First-principles data

Formula  Symmetry  Case  Method  Remark  Result
Sc16Ni3Pd5  R3m, #160  -  r2SCAN meta-GGA  -  average volume per atom 19 Å3/atom
NaLiTlMgSbSe4  R3m  -  HSE06 hybrid DFT  -  calculated band gap Eg 1.0 eV
ScAsO4  P21/c  -  HSE06 hybrid DFT  -  calculated band gap Eg 3.9 eV
AgTiTaO5  C2/m, #12  -  r2SCAN meta-GGA  -  calculated band gap Eg 2.3 eV
SrMg3Hf4O12  R3, #146  -  r2SCAN meta-GGA  -  net magnetization 0.0 μ_B/atom
Hf2Zr3N6  P-3m1, #164  -  r2SCAN meta-GGA  -  ΔHf -1.8 eV/atom
Ag3F2  P6_3/mmc, #194  (10-10) facet  the study of adsorption in HSE06 (starting from r²SCAN+rVV10's structures)  -  HSE06 adsorption energy of H -0.48 eV
GaSi3C3N  C2221  -  r2SCAN meta-GGA  -  average volume per atom 11 Å3/atom
FrTh2As3  P6_3/mmc, #194  -  r²SCAN+rVV10  -  mass density 7.62 g/cm3; E_compound − E_competing phases 15 meV atom⁻¹
LiBiGa6O12  R-3, #148  -  r²SCAN+rVV10  -  ΔHf -1.8 eV/atom
Mn4ScN5  P3m1, #156  -  r2SCAN meta-GGA  -  ΔHf -0.7 eV/atom
NaCu4Cd2Ga5  P4/mbm, #127  (101) facet  r2SCAN meta-GGA  -  specific surface energy 0.7 J/m^2
PbHf15O32  P1, #1  -  r2SCAN meta-GGA  -  ΔHf -3.6 eV/atom
Ni12FeO13  R-3, #148  -  r²SCAN+U  -  calculated band gap Eg 2.2 eV
GaAlIr2Te8  Cm  -  r²SCAN+D4  -  mass density 7.17 g/cm3; E_compound − E_competing phases 114 meV atom⁻¹
Nb3Cu2Sn2  P4/mmm, #123  -  r2SCAN meta-GGA  -  bulk modulus K 109 GPa
Sr4Ta2S9  P2/c, #13  -  r2SCAN meta-GGA  -  bulk modulus K 47 GPa
Cs3BiS4  Pnma, #62  -  r²SCAN+rVV10  -  calculated smallest direct gap 1.59 eV
SrLa5Al8Th2O24  P-4m2  -  r2SCAN meta-GGA  -  average volume per atom 11 Å3/atom
Mg26O25  Pmmm, #47  -  DFT (PBEsol)  -  calculated band gap Eg 0.0 eV
NiRh2  Immm, #71  -  r2SCAN meta-GGA  -  net magnetization 0.6 μ_B/atom
Pt4Ag6F  P2/m, #10  -  DFT (PBEsol)  -  G-modulus 35 GPa; E 97 GPa
CsKSi2  I4_1/acd, #142  -  r²SCAN+rVV10  -  mass density 2.83 g/cm3; E_compound − E_competing phases 44 meV atom⁻¹; cohesive energy per atom 2.96 eV/atom
CsRh4Zn2As2  P4/mmm, #123  -  r²SCAN+rVV10  -  bulk modulus K 71 GPa
ZrTa2C2  R-3m, #166  -  r2SCAN meta-GGA  -  bulk modulus K 252 GPa
Co3AlSi5  C2/c, #15  (11-2) facet  the study of adsorption in HSE06 (starting from r²SCAN's structures)  -  HSE06 adsorption energy of H -0.79 eV
YPd5Hg2  I4/mmm  (114) surface  r2SCAN meta-GGA  -  specific surface energy 1.1 J/m^2
Ta9Sn3N4  P6_3/mcm, #193  -  DFT (PBEsol)  -  net magnetization 0.0 μ_B/atom
SrY2Al2Ge2Te3  R3m  -  r²SCAN+rVV10  -  ΔHf -1.0 eV/atom
LiSiB  F-43m, #216  -  r2SCAN meta-GGA  -  bulk modulus K 121 GPa
GdAgHg6Cd4Te4Se8  P1  (2-10) surface  r²SCAN+rVV10  perhaps lowered by a distortion  specific surface energy 0.3 J/m^2
Tb6NiBr10  P-1, #2  -  the study of doping limits (r²SCAN+rVV10, against HSE06's band edges)  -  upper limit of the Fermi level under n-type doping, measured down from the CBM -0.77 eV; VBM-referenced Fermi energy at the hole-doping limit -0.62 eV